PBEsol predicts that monoclinic TaMoGe2Si2 (space group #12) has a lattice constant a of 8.786 Å, a lattice constant b of 3.280 Å, a lattice constant c of 6.568 Å, a density of 9.045 g/cm³, a mean distance to the nearest neighbour of 2.680 Å and a β of the conventional cell of 111.9 °.

PBE+D3(BJ) predicts that Sb4Se3Te3 (space group P-1) has a lattice constant a of 4.138 Å, a lattice constant b of 7.129 Å and a lattice constant c of 10.22 Å.